Crystal & Space group & Case & Functional & Remark & Largest host-atom relaxation distance [angstrom] \\
\hline
Al2PAs & R3m & neutral Li interstitial, 28-atom cell & r²SCAN & - & 0.060 \\
Ge$_{2}$Si & Imma, orthorhombic & point defect Li$_{\mathrm{i}}^{×}$, supercell of 30 atoms & PBEsol & - & 0.096 \\
Ga$_{2}$AlSb$_{3}$ & P3m1, trigonal & point defect Al$_{\mathrm{i}}^{×}$, supercell of 24 atoms & PBE & - & 2.639 \\
Zn$_{3}$S$_{2}$Se & Cm, monoclinic & point defect Zn$_{\mathrm{i}}^{×}$, in-plane biaxial strain of +1.2%, (11$\bar{2}$0) orientation (pseudocubic {110}), 24-atom simulation cell & PBE & - & 0.213 \\
mullite-type Bi$_{2}$Al$_{4}$O$_{9}$ & - & point defect H$_{\mathrm{i}}^{×}$, supercell of 30 atoms & PBEsol & - & 0.275 \\
W$_{2}$Se$_{3}$Te & P$\bar{3}$m1, trigonal & point defect Te$_{\mathrm{i}}^{×}$, supercell of 36 atoms & rVV10 & - & 1.929 \\
Mg$_{2}$TiGeO$_{6}$ & R3, rhombohedral & point defect Ti$_{\mathrm{i}}^{×}$, supercell of 40 atoms & LDA & - & 0.420 \\
orthorhombic PtSi & Pnma & neutral Pt interstitial, 32-atom cell & PBEsol & - & 0.386 \\
W$_{3}$Mo$_{5}$N$_{8}$ & Pm, monoclinic & point defect O$_{\mathrm{i}}^{×}$, supercell of 32 atoms & r²SCAN & - & 0.546 \\
CdAs$_{2}$O$_{6}$ (cadmium metaarsenate) & P$\bar{3}$1m, trigonal & point defect O$_{\mathrm{i}}^{×}$, supercell of 27 atoms & PBEsol & - & 0.815 \\
HfZrMo$_{2}$Si$_{2}$ & Pmc2$_{1}$, orthorhombic & point defect O$_{\mathrm{i}}^{×}$, supercell of 24 atoms & r²SCAN & - & 0.191 \\
ScBi2FeO6 & R3 & neutral O interstitial, 30-atom cell & PBEsol & not the ground state & 0.696 \\
SrCaRu$_{2}$O$_{6}$ & Amm2, orthorhombic & point defect V$_{\mathrm{O}}^{×}$ (site 4 of 4), supercell of 30 atoms & PBEsol & - & 0.149 \\
rock-salt SnTe & Fm-3m & neutral Li interstitial, 32-atom cell & PBEsol & - & 0.237 \\
Hf$_{3}$ZrO$_{8}$ & P$\bar{4}$2m, tetragonal & point defect V$_{\mathrm{O}}^{×}$ (next to 1 Hf and 1 Zr), supercell of 48 atoms & r²SCAN & - & 0.253 \\
HgBa2CuO4 & P4/mmm & neutral Hg interstitial, 32-atom cell & PBEsol & - & 0.182 \\
In$_{3}$AlO$_{6}$ & R3, rhombohedral & point defect Cu$_{\mathrm{i}}^{×}$, supercell of 40 atoms & PBE & - & 0.321 \\
GeSi$_{2}$C$_{2}$Sn & P3m1, trigonal & point defect Sn$_{\mathrm{i}}^{×}$, supercell of 24 atoms & PBEsol & - & 2.109 \\
TiNbCo4 & F-43m & neutral H interstitial, 24-atom cell & PBE & - & 0.109 \\
GeSb$_{2}$Se$_{2}$Te$_{2}$ & R3m, rhombohedral & point defect Te$_{\mathrm{i}}^{×}$, supercell of 28 atoms & rev-vdW-DF2 & - & 1.251 \\
Ge$_{4}$STe$_{3}$ & Cm, monoclinic & point defect H$_{\mathrm{i}}^{×}$, supercell of 32 atoms & r²SCAN & - & 0.980 \\
Zn3SSeTe & P3m1 & neutral S interstitial, 36-atom cell & r²SCAN & - & 0.932 \\
Bi2VAsO8 & C2 & neutral H interstitial, 24-atom cell & PBE & - & 0.489 \\
MgGeO$_{3}$ (magnesium metagermanate) & C2/m, monoclinic & point defect V$_{\mathrm{O}}^{×}$ (site 3 of 3), supercell of 30 atoms & PBE & - & 0.275 \\